Simulation summary

With DFT-r2SCAN, we obtain for tetragonal CaY3Zn4 [P4/mmm] a resistivity times mean free path along worst axis of 18.8 ×10⁻¹⁶ Ω m².
Calculations on monoclinic Y5Br8 [C2/m] with r2SCAN+rVV10 yield a resistivity times mean free path along worst axis of 901 ×10⁻¹⁶ Ω m².